First-principles data

r2SCAN molecular dynamics gives the recoil ejection of F from the surface of Si(100)-(2×1), with one H on each dimer atom, then modified (H replaced by F: 0.8 per nm²) (kick along the outward normal to the F atom, which has 1 F-Si bond to the surface and is outermost, 1.18 nm² cell at 0 K) (remark: this method missed its lab check on differences between elements' cohesive energies; from the kinematics of one elastic head-on hit from behind, so not a sputtering threshold) an E_min for He ions to deliver the threshold recoil of 11.5 eV, an E_min for Ne ions to deliver the threshold recoil of 6.64 eV, an E_min for Ar ions to deliver the threshold recoil of 7.60 eV, an E_min for Kr ions to deliver the threshold recoil of 11.0 eV, an E_min for Xe ions to deliver the threshold recoil of 15.0 eV and a lowest primary electron energy able to impart the threshold recoil of 54.6 keV.

r2SCAN molecular dynamics predicts that the recoil ejection of O from the surface of α-quartz SiO2(0001) with 9.7 geminal silanols per nm² (O bonded to 2 Si atoms of the slab and 1.51 Å lower than the highest atom, initial velocity along the outward normal, 1.44 nm² supercell, T = 0 K) (remark: not checked against measurements; from the kinematics of one elastic head-on hit from behind, so not a sputtering threshold) has an E_min for He ions to deliver the threshold recoil of 19.7 eV, an E_min for Ne ions to deliver the threshold recoil of 12.8 eV, an E_min for Ar ions to deliver the threshold recoil of 15.4 eV, an E_min for Kr ions to deliver the threshold recoil of 23.4 eV, an E_min for Xe ions to deliver the threshold recoil of 32.5 eV and a lowest primary electron energy able to impart the threshold recoil of 84.8 keV.

r2SCAN molecular dynamics gives the recoil ejection of H from the surface of initially clean Ru(0001) surface with H at a coverage of 1.3 × 10¹⁴ cm⁻² (H knocked outward at 0° to the surface normal, no atom higher, 3 H-Ru bonds to the substrate, 0.76 nm² supercell at 0 K) (remark: this method missed its lab check on differences between elements' cohesive energies; from the kinematics of one elastic head-on hit from behind, so not a sputtering threshold) an E_min for He ions to deliver the threshold recoil of 4.65 eV, an E_min for Ne ions to deliver the threshold recoil of 16.5 eV, an E_min for Ar ions to deliver the threshold recoil of 31.1 eV, an E_min for Kr ions to deliver the threshold recoil of 63.6 eV, an E_min for Xe ions to deliver the threshold recoil of 98.8 eV and a lowest primary electron energy able to impart the threshold recoil of 1.37 keV.

r2SCAN molecular dynamics gives the recoil ejection of F from the surface of fluorinated monoclinic HfO2(001), with 7.6 bridging F per nm² (kick 25° from the outward normal at a random open azimuth to the F atom, which has 2 F-Hf bonds to the surface and is outermost, 1.06 nm² cell at 0 K) (remark: not checked against measurements; the fragment may still share charge with the slab where its flight was stopped; from the kinematics of one elastic head-on hit from behind, so not a sputtering threshold) an E_min for He ions to deliver the threshold recoil of 16.6 eV, an E_min for Ne ions to deliver the threshold recoil of 9.58 eV, an E_min for Ar ions to deliver the threshold recoil of 11.0 eV, an E_min for Kr ions to deliver the threshold recoil of 15.9 eV, an E_min for Xe ions to deliver the threshold recoil of 21.7 eV and a lowest primary electron energy able to impart the threshold recoil of 77.0 keV.

r2SCAN molecular dynamics predicts that the recoil ejection of Cl from the surface of initially clean W(110) surface with Cl at a coverage of 4.7 × 10¹⁴ cm⁻² (Cl knocked outward at 0° to the surface normal, no atom higher, 3 Cl-W bonds to the substrate, 0.85 nm² supercell at 0 K) (remark: this method missed its lab check on differences between elements' cohesive energies; from the kinematics of one elastic head-on hit from behind, so not a sputtering threshold) has an E_min for He ions to deliver the threshold recoil of 11.9 eV, an E_min for Ne ions to deliver the threshold recoil of 4.68 eV, an E_min for Ar ions to deliver the threshold recoil of 4.34 eV, an E_min for Kr ions to deliver the threshold recoil of 5.18 eV, an E_min for Xe ions to deliver the threshold recoil of 6.46 eV and a lowest primary electron energy able to impart the threshold recoil of 65.7 keV.

r2SCAN molecular dynamics gives the recoil ejection of Cu from the surface of clean (110) surface of copper (kick along the outward normal to the Cu atom, which has 11 Cu-Cu bonds to the surface and lies 1.14 Å below the highest atom, 0.72 nm² cell at 0 K) (remark: this method missed its lab check on differences between elements' cohesive energies; may be off, as the trajectory didn't conserve energy well; it probably has to squeeze past another atom; from the kinematics of one elastic head-on hit from behind, so not a sputtering threshold) an E_min for He ions to deliver the threshold recoil of 25.9 eV, an E_min for Ne ions to deliver the threshold recoil of 7.89 eV, an E_min for Ar ions to deliver the threshold recoil of 6.09 eV, an E_min for Kr ions to deliver the threshold recoil of 5.88 eV, an E_min for Xe ions to deliver the threshold recoil of 6.56 eV and a lowest primary electron energy able to impart the threshold recoil of 146 keV.

r2SCAN molecular dynamics gives the recoil ejection of O from the surface of bare monoclinic ZrO2(-111) (kick along the outward normal to the O atom, which has 3 O-Zr bonds to the surface and lies 0.45 Å below the highest atom, 1.33 nm² cell at 0 K) (remark: not checked against measurements; from the kinematics of one elastic head-on hit from behind, so not a sputtering threshold) an E_min for He ions to deliver the threshold recoil of 15.9 eV, an E_min for Ne ions to deliver the threshold recoil of 10.3 eV, an E_min for Ar ions to deliver the threshold recoil of 12.5 eV, an E_min for Kr ions to deliver the threshold recoil of 18.9 eV, an E_min for Xe ions to deliver the threshold recoil of 26.3 eV and a lowest primary electron energy able to impart the threshold recoil of 69.6 keV.

r2SCAN molecular dynamics gives the recoil ejection of Si from the surface of p(2×2) buckled-dimer model of the bare Si0.5Ge0.5(100) surface (kick 50° from the outward normal at a random open azimuth to the Si atom, which has 3 Si-Ge bonds to the surface and lies 0.88 Å below the highest atom, 1.22 nm² cell at 0 K) (remark: not checked against measurements; it probably has to squeeze past another atom; from the kinematics of one elastic head-on hit from behind, so not a sputtering threshold) an E_min for He ions to deliver the threshold recoil of 15.9 eV, an E_min for Ne ions to deliver the threshold recoil of 7.12 eV, an E_min for Ar ions to deliver the threshold recoil of 7.15 eV, an E_min for Kr ions to deliver the threshold recoil of 9.22 eV, an E_min for Xe ions to deliver the threshold recoil of 11.9 eV and a lowest primary electron energy able to impart the threshold recoil of 82.1 keV.

r2SCAN molecular dynamics gives the recoil ejection of H from the surface of amorphous Si3N4 with NH2 and NH (rearranged configuration) (outermost H coordinated to 1 N of the surface, kicked straight out along the normal, lateral cell area 1.16 nm², 0 K) (remark: not checked against measurements; a learned potential made the glass; from the kinematics of one elastic head-on hit from behind, so not a sputtering threshold) an E_min for He ions to deliver the threshold recoil of 8.67 eV, an E_min for Ne ions to deliver the threshold recoil of 30.8 eV, an E_min for Ar ions to deliver the threshold recoil of 58.1 eV, an E_min for Kr ions to deliver the threshold recoil of 119 eV, an E_min for Xe ions to deliver the threshold recoil of 184 eV and a lowest primary electron energy able to impart the threshold recoil of 2.56 keV.